compound & theory & length of the breaking Ni-C bond in the transition state [angstrom] & TS imaginary mode frequency with a frozen slab (absolute value) [cm⁻¹] & Bader charge on the adsorbate in the transition state (net) [e] & ZPE correction to the forward barrier [eV] \\
\hline
reaction Ni(CH2CHCH)* → Ni* + CH2CHCH* on Ni/Si-terminated NiSi(010) (axes b < a < c) & rev-vdW-DF2 & 3.12 & 101 & -1.19 & -0.04 \\